Simulation summary

MgS in P6_3mc, started as P63mc
functional: WC
remark: doubtful: it includes the strain energy of another functional's geometry
energy relative to the P42/mnm structure: -36.80 meV/atom

Zr2N in P-3m1
functional: RPA@r2SCAN
remark: doubtful: it includes the strain energy of another functional's geometry
energy relative to the P42/mnm structure: 33.13 meV/atom